Y2SnTiO6 (space group R32) was studied in PBEsol+U, where its hole mass (harmonic mean over directions) equals 2.264 m_e.
Experimentally, MgSnO3 (phase not stated) has an optical gap of 3.38 eV (film, direct allowed, spray-deposited from 1:1 Mg:Sn solution, annealed at 500 C, Tauc plot). ilmenite-type MgSnO3 (space group R-3) (+1.5% uniaxial strain along [0001]) was studied in DFT-HSE06, where its computed band gap equals 4.40 eV.
GaAl2As3 (space group Cmcm) (external pressure of 2 GPa) was studied in PET-MAD-S 1.6 (machine-learned potential), where its volume equals 21.5 Å³/atom.
MgZnSnGeO6 (space group R3) was studied in DFT-PBEsol, where its lattice constant a equals 5.136 Å, its lattice constant c equals 13.87 Å, its density equals 5.925 g/cm³ and its mean distance to the nearest neighbour equals 1.953 Å.
Experiment gives unstrained AlAs (sphalerite, F-43m) an electronic permittivity of 8.16 (extrapolated to high frequency). AlAs (space group P6_3mc) (constrained to the AlP lattice) was studied in DFT-PBE, where its lowest optical phonon at the zone centre (negative if imaginary) equals 52.51 cm⁻¹ and its mean electronic relative permittivity equals 9.021.
Within HSE03, ScTaO4 (space group Pmn2_1) is found to have a computed smallest direct gap of 5.570 eV.
CuSn3O4 (space group P4mm) was studied in PBE+D3(BJ), where its volume equals 16.4 Å³/atom.
MnFeCo4Ni2 (space group P3m1) ((0001) in-plane biaxial strain of +1%) was studied in DFT-PBEsol, where its magnetic moment equals 1.07 μB/atom.